{"formula": "Ti4CuGaN2", "sg": "P-6m2", "xc": "PET-OMat-S (machine-learned potential)", "arithmetic mean of the Voigt and Reuss shear moduli [GPa]": 81.74, "aggregate Young's modulus Y (VRH) [GPa]": 206.8, "elastic stiffness c11 [GPa]": 270.1, "elastic stiffness c12 [GPa]": 82.46, "elastic stiffness c13 [GPa]": 91.72, "elastic stiffness c33 [GPa]": 246.9}
{"formula": "TaNb3B3C", "sg": "Cm", "xc": "PET-OMat-S (machine-learned potential)", "arithmetic mean of the Voigt and Reuss shear moduli [GPa]": 160.2, "aggregate Young's modulus Y (VRH) [GPa]": 402.6, "highest Γ-point phonon frequency of the simulation cell [cm⁻¹]": 604.4, "polycrystalline Poisson's ratio ν (Hill average)": 0.257, "longitudinal sound speed in the polycrystalline material [km s⁻¹]": 7.268, "shear sound speed (polycrystalline) [km s⁻¹]": 4.160}